Crystal, Space group, Case, Method, Remark, Result
KIn2TiCl6, R3, -3% uniaxial strain along [1-100], PBEsol+DMFT, -, largest persistent d-electron local moment in the paramagnet 0.989 μ_B; max. d-shell μ_inst 1.387 μ_B
NaCrTe2, P-3m1, -, DFT (LDA), -, ΔH_f -0.4 eV/atom
Sr3HfSnO7, I4mm, -, evGW0@r2SCAN, -, calculated minimum direct band gap 5.555 eV
Se5Ta2, "Pmmn, #59", -2% (001) biaxial strain, GLLB-SC, doubtful, hole effective mass (harmonic mean over directions) 0.636 m_0